Computed values

r2SCAN+U run on LiMgBO3 [P-6] finished: formation energy = -2.79 eV per atom
r2SCAN+rVV10 run on YMg8Cu4 [I4/mmm] finished: formation energy = -0.07 eV per atom
r2SCAN run on CaYCuSe3 [Cmcm] finished: formation energy = -1.74 eV per atom
r2SCAN run on Hf5TiN6 [C2/m] finished: formation energy = -1.88 eV per atom
r2SCAN run on CdCu2GeTe2Se2 [No. 42] finished: formation energy = -0.30 eV per atom
HSE06 run on wurtzite lithium bromide finished: formation energy = -1.70 eV per atom; vs lab value: LiBr (Fm-3m): formation enthalpy = -83.7 kcal/mol (single crystal, 298 K)
optB86b-vdW run on InAsS3 [No. 36] finished: formation energy = -0.38 eV per atom
r2SCAN run on Rh6CuAl5 [Cmmm] finished: formation energy = -1.01 eV per atom